Crystal  Symmetry  Case  Theory  Remark  Result
interstitial O atom in the vicinity of the a-Al2O3/a-SiO2 interface  -  within amorphous SiO2, 5.5 Å off interface 1, attached to 2 Si in charge state q = +1, to 2 Si in charge state q = -2  TASK  one site in one model; shallow levels aren't counted; includes a wider rearrangement of the stack; the defect moves or rebonds away from this site; its depth differs with its charge  stable charge with the Fermi level at the VBM of amorphous Al2O3 0.00 e; stable charge with the Fermi level at the CBM of amorphous Al2O3 -2 e
gaseous HMe-amd  -  name: N,N'-dimethylacetamidine  binary-encounter-Bethe (BEB) theory on G0W0 levels//ωB97X-D3(BJ)  not checked against measurements  electron-impact ionization rate coefficient (Maxwellian electrons, kT = 2 eV) 5.2e-16 m³/s; electron-impact ionization rate coefficient (Maxwellian electrons, kT = 3 eV) 3.6e-15 m³/s; electron-impact ionization rate coefficient (Maxwellian electrons, kT = 5 eV) 2.2e-14 m³/s; electron-impact ionization rate coefficient (Maxwellian electrons, kT = 10 eV) 1.1e-13 m³/s
Ir  Fm-3m  random substitution of iridium by argon, N_defects/N_sites = 2.9/100  PBEsol  -  density 21.9 g/cm³; volume change from the perfect crystal with as many sites (uncertain by 0.5 points or more) 1.1 %
3C-GaP  -  Rh_{Ga} center, net spin moment: 3 μB for charge -1, 2 μB for charge -2  DD-r2SCAN  -  transition level above valence band (-1/-2) 1.83 eV; transition level below conduction band (-1/-2) 0.52 eV
wurtzite AlN  P63mc  Au on Al's site, charge -1, spin 1/2, about C3v symmetry, nucleus: N with 4 Al at 1.91 Å, 3.05 Å from the atom with the most spin  r2SCAN on HSE06 geometries  -  quadrupole coupling eQVzz/h of ¹⁴N 0.21 MHz; net spin on the atom (in its Voronoi cell) 0.043 electrons
a-GaZnO (Ga:Zn = 2:1)  -  H atom (neighbours Ga at 1.54 Å (which has 4 O); nearest O at 2.58 and 2.59 Å) at an O vacancy with one H 2.6 Å away (charge -1; as H on metal; the missing O was bonded to 3 Ga; the metals nearest to the vacant site are Ga at 1.4 Å, Ga at 1.6 Å, Ga at 2.2 Å, Ga at 3.4 Å and Zn at 3.4 Å)  HSE06 on r2SCAN geometries  such values missed their lab check, which had only other elements; a learned potential made the glass; metals trap two of the electrons  quadrupole coupling C_Q of ²H 0.078 MHz; field-gradient asymmetry η 0.01
clean C54-TiSi2(001)  -  S atom (bonded to 2 Si and Ti of the surface) of reacted SF4 (split into S (on Si and Ti), 3 × F (on Ti) and F (on Si and Ti)), 0.64 nm⁻² coverage  RPBE ΔSCF on r2SCAN+rVV10 geometries  not checked against measurements; the thin slab distorts; the surface is metastable, as it has a lower form; other products may be lower  core-level S 2p3/2 binding-energy shift (relative to S bonded to 4 F in gaseous SF4, after adding the adsorbate-free surface's work function) -11.19 eV
wurtzite BeO with Mg on 8.33% of the cation sites  -  stress-free, one quasi-random Be44Mg4O48 cell, uniform polarization reversal through the layered hexagonal structure  LDA  the same calculation in r2SCAN+rVV10 missed its lab check; real films switch at far lower fields  intrinsic coercive field from the path's steepest slope (forward) 46.3 MV/cm; intrinsic coercive field from the path's steepest slope (backward) 46.0 MV/cm